{"formula": "reaction Ir(CH2CHCH2)3(g) + 3/2 H2(g) → Ir(s) + 3 CH3CHCH2(g)", "xc": "rev-vdW-DF2", "remark": "this method missed its lab check, putting depositions too far uphill", "electronic reaction energy [eV]": -2.26, "reaction free energy with each gas at 1 bar (200 °C) [eV]": -2.95, "reaction free energy with each gas at 1 bar (300 °C) [eV]": -3.14, "reaction free energy with each gas at 1 bar (400 °C) [eV]": -3.31}
{"formula": "HfF4(s)", "sg": "C2/c", "case": "etch reaction HfF4(s) + 4 Hhfac(g) → Hf(hfac)4(g) + 4 HF(g)", "xc": "ωB97M-V//r²SCAN+rVV10", "remark": "only r2SCAN+rVV10 has a lab check's verdict", "overall reaction energy per atom removed [eV]": 1.80}
{"formula": "methylated amorphous SiO2 (a model of SiOCH), with 2.8 Si-CH3 and 1.4 OH per nm²", "case": "reaction O-H* + Hf(OiPr)4 → O-Hf(OiPr)3* + iPrOH (Hf(OiPr)4 = tetraisopropoxohafnium), 1.45 nm² cell", "xc": "r²SCAN+rVV10", "remark": "not checked against measurements; one patch of a glass that a learned potential made; the slab may have a lower form", "reaction energy (from the separated reactants to the adsorbed products) [eV]": -1.75, "reaction energy (from the separated reactants to the separated products) [eV]": -0.76, "desorption energy of the gaseous product [eV]": 0.99}
{"formula": "rutile TiO2 with 1 Zr for Ti in 8 formula units", "case": "(110) film clamped to the lattice of RuO2, space group P1, the ideal rutile cell's axes a ≤ b", "xc": "PBEsol", "remark": "the same calculation in r2SCAN+rVV10 missed its lab check; functionals give different space groups; for one orientation of the dopants; the cell is polar, so this may be a frozen ferroelectric's response; r2SCAN+rVV10 missed a lab check of how strain shifts anatase's soft mode; undoped rutile TiO2 comes out much too soft", "soft-mode frequency along a [cm-1]": 79, "soft-mode frequency along b [cm-1]": 25, "soft-mode frequency along c [cm-1]": 25, "soft-mode share of the ionic permittivity along a": 0.12, "soft-mode share of the ionic permittivity along b": 0.46, "soft-mode share of the ionic permittivity along c": 0.54}
{"formula": "O_i defect in amorphous In-Ga-Zn oxide, cation ratio In:Ga:Zn = 4:1:1", "case": "at a site where it rests at charge 0 as a peroxide ion, with O bonded to Zn at 2.01 Å, In at 2.21 Å, In at 2.65 Å, and O bonded to In at 2.20 Å, In at 2.26 Å", "xc": "HSE06 (relaxed in HSE06)", "remark": "a learned potential made the glass; not checked against measurements, and a related check on crystals missed; one site in one model; includes a lasting rearrangement of the glass", "transition level below conduction band (0/-1) [eV]": -0.09, "transition level below conduction band (-1/-2) [eV]": 0.80, "transition level above valence band (0/-2) [eV]": 1.99, "transition level above valence band (0/-1) [eV]": 2.43, "transition level above valence band (-1/-2) [eV]": 1.55}
{"formula": "Ti-doped tetragonal Hf0.5Zr0.5O2 (P42/nmc) with 6.25% of the cation sites substituted", "case": "clamped to the polar phase's (111) plane at 0% biaxial strain, in its own lowest orientation, one quasi-random Hf15Zr15Ti2O64 cell", "xc": "LDA", "remark": "not checked against measurements", "theoretical band gap (counting any defect levels) [eV]": 3.41}
{"formula": "amorphous ternary oxide containing indium and gallium in a mole ratio of 1 to 1", "case": "nearest metal to an H on metal at an O vacancy holding one H (charge +1)", "xc": "r2SCAN", "remark": "such values missed their lab check, which had only other elements; a learned potential made the glass; some sites include a lasting rearrangement of the glass", "size of the quadrupole coupling C_Q of ¹¹⁵In (mean over 4 sites where that is In) [MHz]": 240, "size of the quadrupole coupling C_Q of ¹¹⁵In (lowest of 4 sites where that is In) [MHz]": 206, "size of the quadrupole coupling C_Q of ¹¹⁵In (highest of 4 sites where that is In) [MHz]": 285, "scatter (1σ) of the size of the quadrupole coupling C_Q of ¹¹⁵In (over 4 sites where that is In) [MHz]": 35}
{"formula": "the gas-phase dissociative ionization e⁻ + Ta(O)Me2 → Ta(O)Me⁺ + CH3 + 2 e⁻", "xc": "B2GP-PLYP-D3(BJ)//ωB97X-D3(BJ)", "remark": "not checked against measurements", "thermochemical threshold energy at 0 K [eV]": 10.54}